Calculated properties

glassy InGaZnO4, O atom (neighbours Ga at 1.94 Å (which has 6 O), Ga at 1.96 Å (5 O), Ga at 1.97 Å (5 O), Zn at 2.25 Å (4 O); 3.95 Å from the defect) at interstitial H (charge -1; as H on metal; nearest metals Ga at 1.7 Å, Zn at 1.7 Å, Ga at 3.0 Å, In at 3.3 Å and Ga at 3.4 Å) by LAK ΔSCF on r2SCAN geometries (remark: not checked against measurements; a learned potential made the glass; the structure isn't a minimum in HSE06; usually not the lowest form at this charge; without the cell's charged background, about 0.2 eV higher per unit of positive charge) -> core-level O 1s binding-energy shift (relative to its element's mean in the defect-free film) -0.02 eV